{"compound": "TaRu3", "space_group": "I4/mmm, tetragonal", "method": "r2SCAN", "ΔH_f [eV/atom]": -0.14}
{"compound": "Ba2Zn4Al2SiGe", "space_group": "Amm2, orthorhombic", "system": "uniaxial [001] strain of -1.5%", "method": "r2SCAN", "maximum distance from Ge to its first-shell neighbors [angstrom]": 2.693, "average Poisson strain [%]": 0.506}
{"compound": "Cs2Co4Se3S", "space_group": "Amm2, orthorhombic", "method": "r2SCAN", "net magnetization [Bohr magnetons per atom]": 1.00}
{"compound": "CuAlGe2O6", "space_group": "R3", "system": "at 8 GPa", "method": "PET-OMat-S (machine-learned potential)", "V/N [Å³ per atom]": 9.4}